Computed values

When an O atom (bonded to 2 Ga and 1 Zn at 1.81 to 1.97 Å) in amorphous InGaZnO4 quenched at 270 K/ps (defect-free, quenched sample 4) is calculated with r2SCAN with semicore states (remark: such values missed their lab check; a learned potential made the glass), the ¹⁷O quadrupolar coupling constant C_Q is 5.62 MHz.